Task: estimate the PBEsol+DMFT result for SrCoSi in #129.
Answer: largest lasting moment of a d shell in the paramagnet 0.088 μB, largest instantaneous moment of a d shell 1.348 μB and mass enhancement of the quasiparticles 1.129

Q: What does PBEsol+DMFT give for a neutral Sb-on-Ca antisite (9-fold site) in Ca3Cu2Mn2Sb4 in P-3m1 (33-atom cell)?
A: The largest lasting moment of a d shell in the paramagnet is 3.809 μB and the largest instantaneous moment of a d shell is 3.907 μB.

Q: What does PBEsol+DMFT give for Fe2Ga2S5 in #194 (remark: not the ground state)?
A: The largest lasting moment of a d shell in the paramagnet is 3.291 μB and the largest instantaneous moment of a d shell is 3.375 μB.

Q: What does PBEsol+DMFT give for YRhBi2 in #129?
A: The largest lasting moment of a d shell in the paramagnet is 0.164 μB, the largest instantaneous moment of a d shell is 1.178 μB and the mass enhancement of the quasiparticles is 1.135.

Task: estimate the PBEsol+DMFT result for Au-site Sb in A15 V3Au (doped with 25% antimony).
Answer: largest lasting moment of a d shell in the paramagnet 0.383 μB and largest instantaneous moment of a d shell 1.969 μB

Q: What does PBEsol+DMFT give for the BaCrS3 (10-10) surface in #194 (17.1 Å thick film)?
A: The largest lasting moment of a d shell in the paramagnet is 2.080 μB and the largest instantaneous moment of a d shell is 2.604 μB.

Task: estimate the PBEsol+DMFT result for neutral interstitial Cs in Cs2AuMnBr6 in #139 (supercell size: 30 atoms).
Answer: largest lasting moment of a d shell in the paramagnet 4.617 μB and largest instantaneous moment of a d shell 4.663 μB

Q: What does PBEsol+DMFT give for Y2MnSeS3 in #166?
A: The largest lasting moment of a d shell in the paramagnet is 4.751 μB and the largest instantaneous moment of a d shell is 4.778 μB.